We ran DFT-r2SCAN on ε-iron monosilicide and found that its atomic volume is 11 Å³/atom.